DFT results

| Crystal | Symmetry | Method | Calculated E$_g$ [eV] |
|---|---|---|---|
| Cd$_9$Mg$_8$K$_2$ | R$\bar{3}$m | r²SCAN | 0.00 |
| CsAuO | I4/mmm | G0W0 with spin-orbit coupling | 2.83 |
| UHgO$_4$ | Cmmm | HSE | 3.47 |
| AlZn$_2$CuS$_4$ | I$\bar{4}$2m | HSE | 3.02 |